{"formula": "Ir3Ta6Y2B8", "sg": "Immm", "case": "spin polarization neglected", "xc": "DFT-PBE", "ρ [g/cm^3]": 13.22, "atomisation energy per atom [eV/atom]": 7.53, "DOS at the Fermi level [per eV per atom]": 0.31}
{"formula": "Th2SiO6", "sg": "C2/c", "xc": "DFT-r2SCAN", "ρ [g/cm^3]": 8.47, "energy relative to competing phases [meV per atom]": 77, "atomisation energy per atom [eV/atom]": 7.47}
{"formula": "YbBiO4", "sg": "I41/a", "xc": "DFT-HSE06", "net magnetization [μB per atom]": 0.00}
{"formula": "Cu2Ni7Mn4Ge3", "sg": "R3m", "xc": "DFT-r2SCAN", "net magnetization [μB per atom]": 1.12}